First-principles data

When Al-doped rutile TiO$_{2}$ with 2 Al replacing Ti and 2 interstitial Li per 8 formula units (lowest-energy configuration found, zero stress, space group C2) is calculated with HSE06 on r2SCAN+rVV10 geometries (remark: not checked against measurements), the theoretical energy gap is 4.0 eV.

When zincblende Al$_{0.83}$Sc$_{0.17}$N with 16.7% La cation substitution (fully relaxed, single Al$_{32}$Sc$_{8}$La$_{8}$N$_{48}$ SQS) is calculated with r2SCAN+rVV10 (remark: the same calculation in HSE06 missed its lab check), the theoretical energy gap (counting any defect levels) is 2.4 eV.

We ran HSE06 on r2SCAN+rVV10 geometries on polar orthorhombic (Pca21) HfO2 with Pb on 6.25% of the cation sites and compensating vacancies on 3.12% of the O sites (stress-free, one quasi-random Hf30Pb2O62 cell, uniform polarization reversal with the polar and spacer layers swapping roles) and found that its theoretical energy gap (at the transition state) is 4.4 eV.

We ran HSE06 on r2SCAN+rVV10 geometries on a 180° (11$\bar{2}$0) domain wall in the R3c phase of LiTaO$_{3}$ (Y-wall, +2% biaxial strain in the plane normal to the polar axis) (remark: not checked against measurements) and found that its theoretical energy gap (of a single domain, on the supercell's k-mesh) is 5.4 eV, its theoretical energy gap (with the walls, on the supercell's k-mesh) is 5.0 eV, its valence band edge relative to the single-domain value is 0.06 eV and its ΔE$_{c}$ relative to a single domain is -0.27 eV.

We ran HSE06 on r2SCAN+rVV10 geometries on the 4-formula-unit SrTiO$_{3}$ perovskite supercell with 3 Ba substituted for Sr (lowest arrangement found, (001) film clamped to the lattice of SrVO3, space group P4mm) (remark: not checked against measurements; functionals give different forms of the perovskite cell; for one orientation of the dopants) and found that its theoretical energy gap is 3.5 eV.

When wurtzite ZnS, 180° domain wall, (31$\bar{4}$0) wall plane (array of kinks spaced 3.5 cells apart on an IDB*, wall moves as the kinks move, -4% equibiaxial strain in the (0001) plane) is calculated with HSE06 on r2SCAN+rVV10 geometries (remark: not checked against measurements; small changes of the gap are unreliable), the theoretical energy gap (of a single domain, on the supercell's k-mesh) is 3.3 eV, the theoretical energy gap (with the walls, on the supercell's k-mesh) is 3.4 eV, the valence band edge relative to the single-domain value is 0.00 eV and the ΔE$_{c}$ relative to a single domain is 0.08 eV.

We ran DD-PBE0 on r2SCAN+rVV10 geometries on rutile TiO2 with 1 Y for Ti and 1 interstitial H in 16 formula units (lowest arrangement found, stress-free, space group P1) (remark: not checked against measurements; the rutile cell can't hold a distortion that may lower it) and found that its theoretical energy gap is 3.2 eV.

When rock salt-type AlN:Mg,Hf (16.7% Mg, 16.7% Hf, relative to all cations) (fully relaxed, single Al$_{32}$Mg$_{8}$Hf$_{8}$N$_{48}$ SQS) is calculated with HSE06 on r2SCAN+rVV10 geometries (remark: this method missed its lab check), the theoretical energy gap (counting any defect levels) is 3.0 eV.

When monoclinic (P21/c) HfO2 with Al on 6.25% of the cation sites, compensating vacancies on 1.56% of the O sites and uncompensated vacancies on 3.12% of the O sites (stress-free, one quasi-random Hf30Al2O61 cell) is calculated with HSE06 (remark: not checked against measurements), the theoretical energy gap (counting any defect levels) is 2.0 eV.

We ran PBEsol on polar orthorhombic (Pca21) ZrO2 with Gd on 3.12% of the cation sites, Sc on 3.12% of the cation sites and compensating vacancies on 1.56% of the O sites (stress-free, one quasi-random Zr30GdScO63 cell) (remark: not checked against measurements; 4f levels left out) and found that its theoretical energy gap (counting any defect levels) is 3.4 eV.

We ran HSE06 on r2SCAN+rVV10 geometries on zinc blende Al0.83Sc0.17N with Y on 16.7% of the cation sites (stress-free, one quasi-random Al32Sc8Y8N48 cell) (remark: this method missed its lab check) and found that its theoretical energy gap (counting any defect levels) is 3.8 eV.

When Pca2₁ ZrO$_{2}$ with 3.12% Ca on cation sites, compensated by vacancies on 1.56% of O sites (film orientation (111), biaxial strain -1%, one Zr$_{31}$CaO$_{63}$ SQS, switching path: uniform, polar ↔ spacer layer swap) is calculated with HSE06 on r2SCAN+rVV10 geometries, the theoretical energy gap (at the transition state) is 5.2 eV.

When tetragonal (P42/nmc) HfO2 with Si on 6.25% of the cation sites (clamped to the polar phase's (111) plane at -3% biaxial strain, in its own lowest orientation, one quasi-random Hf30Si2O64 cell) is calculated with HSE06 on r2SCAN+rVV10 geometries (remark: not checked against measurements; the tetragonal cell is distorted, and is tetragonal only on average), the theoretical energy gap (counting any defect levels) is 6.2 eV.

When polar orthorhombic (Pca21) HfO2 with Mg on 3.12% of the cation sites and compensating vacancies on 1.56% of the O sites ((001) film at +3% biaxial strain, one quasi-random Hf31MgO63 cell, lowest unconstrained path found for polarization reversal in 32 formula units) is calculated with HSE06 on r2SCAN+rVV10 geometries, the theoretical energy gap (at the transition state) is 5.3 eV.

We ran HSE06 on r2SCAN+rVV10 geometries on polar orthorhombic (Pca21) Hf0.5Zr0.5O2 with Y on 6.25% of the cation sites and compensating vacancies on 1.56% of the O sites ((111) film at -1% biaxial strain, one quasi-random Hf15Zr15Y2O63 cell, lowest unconstrained path found for polarization reversal in 32 formula units) and found that its theoretical energy gap (at the transition state) is 5.3 eV.

We ran HSE06 on r2SCAN+rVV10 geometries on w-Al$_{0.75}$Sc$_{0.25}$N:Y with Y at 12.5% of cation sites (zero pressure, single Al$_{30}$Sc$_{12}$Y$_{6}$N$_{48}$ SQS realization, uniform (no nucleation or domain walls) switching through the layered hexagonal structure) and found that its theoretical energy gap (at the transition state) is 2.7 eV.